Calculated properties

r2SCAN on r2SCAN+rVV10 geometries predicts that one CO molecule in SiO2 (amorphous) (diffusion bottleneck of a single cell, in an Si9O9 ring, centered 2.25 Å from the closest atom of the guest-free glass, closest contact d(C–O) = 2.56 Å) (remark: not checked against measurements; a learned potential made the glass) has a barrier to permeation (highest point of the easiest path through the glass, relative to the free gas) of 1.01 eV and a barrier to diffusion (highest point of the easiest path through the glass, relative to the lowest site) of 1.13 eV.
rev-vdW-DF2 on r2SCAN+rVV10 geometries gives one HCl molecule in phosphosilicate glass with one P to eight Si (modelled as Si32P4O74) (at one cell's bottleneck, in a ring of 8 Si and 8 O atoms, centred 2.17 Å from the nearest atom of the undisturbed glass, closest contact H to O 2.29 Å) (remark: not checked against measurements; the glass is a bond-switching model; for the intact gas, which may also react with the glass) a barrier to permeation (highest point of the easiest path through the glass, relative to the free gas) of 1.23 eV and a barrier to diffusion (highest point of the easiest path through the glass, relative to the lowest site) of 1.67 eV.